{"formula": "Ba2Mg3AlGe4", "sg": "P-4m2, #115", "case": "neutral barium interstitial, cell size N_atoms = 30", "xc": "DFT-r2SCAN", "largest displacement magnitude among host-lattice atoms [Å]": 2.698}